{"compound": "Sn(CO3)2", "space_group": "Pa-3", "method": "r2SCAN+rVV10", "bulk modulus B0 [GPa]": 76}
{"compound": "Nb3Co2Si (niobium cobalt silicide)", "space_group": "Fd-3m", "method": "r2SCAN", "bulk modulus B0 [GPa]": 202}
{"compound": "Ba5Ti2W2O15 (barium titanium tungsten oxide)", "space_group": "P-3m1", "method": "r2SCAN", "bulk modulus B0 [GPa]": 132}
{"compound": "Cr3GeN", "space_group": "P-421m", "method": "r2SCAN", "bulk modulus B0 [GPa]": 126}
{"compound": "TbB (terbium boride)", "space_group": "R-3m", "method": "r2SCAN+rVV10", "bulk modulus B0 [GPa]": 80}
{"compound": "NdAlO3", "space_group": "R-3c", "method": "r2SCAN", "bulk modulus B0 [GPa]": 207}
{"compound": "GaVMoO7 (gallium vanadium molybdenum oxide)", "space_group": "P-1", "method": "r2SCAN+U", "bulk modulus B0 [GPa]": 87}
{"compound": "AgAl3P2Te2", "space_group": "P-4m2", "method": "r2SCAN+rVV10", "bulk modulus B0 [GPa]": 67}
{"compound": "hexagonal GeSb4Te7", "space_group": "P-3m1", "method": "r2SCAN", "bulk modulus B0 [GPa]": 24}
{"compound": "La6Fe9Al4As (lanthanum iron aluminum arsenide)", "space_group": "I4/mcm", "method": "r2SCAN", "bulk modulus B0 [GPa]": 63}
{"compound": "K2SnTe5 (potassium tin telluride)", "space_group": "I4/mcm", "method": "r2SCAN+rVV10", "bulk modulus B0 [GPa]": 21}
{"compound": "TiNb4Mo3 intermetallic", "space_group": "Im-3m", "method": "r2SCAN", "bulk modulus B0 [GPa]": 200}
{"compound": "NaZn2GaSe4 (sodium zinc gallium selenide)", "space_group": "I-42m", "method": "r2SCAN+rVV10", "bulk modulus B0 [GPa]": 53}
{"compound": "Nb2OF8", "space_group": "P2/c", "method": "r2SCAN", "bulk modulus B0 [GPa]": 10}
{"compound": "KYHgSe3 (potassium yttrium mercury selenide)", "space_group": "Cmcm", "method": "r2SCAN+rVV10", "bulk modulus B0 [GPa]": 29}
{"compound": "La2MgAl7 intermetallic", "space_group": "P-4m2", "method": "r2SCAN+rVV10", "bulk modulus B0 [GPa]": 70}
{"compound": "NbFeBe intermetallic", "space_group": "Imma", "method": "PBEsol", "bulk modulus B0 [GPa]": 198}
{"compound": "shimazakiite-4O (Ca2B2O5)", "method": "r2SCAN", "bulk modulus B0 [GPa]": 92}
{"compound": "MgHgZn2Se4 (magnesium mercury zinc selenide)", "space_group": "I-4", "method": "r2SCAN+rVV10", "bulk modulus B0 [GPa]": 59}
{"compound": "B2 ScZn", "method": "r2SCAN+rVV10", "bulk modulus B0 [GPa]": 85}
{"compound": "BiCuOTe", "space_group": "P4/nmm", "method": "r2SCAN+rVV10", "bulk modulus B0 [GPa]": 81}
{"compound": "BaSr7Mn4Ge8O4S24", "space_group": "Cm", "method": "r2SCAN", "bulk modulus B0 [GPa]": 45}
{"compound": "YTa3N6 (yttrium tantalum nitride)", "space_group": "P21/m", "method": "LDA", "bulk modulus B0 [GPa]": 273}
{"compound": "SiSe2", "space_group": "P21/c", "method": "r2SCAN+D4", "bulk modulus B0 [GPa]": 16}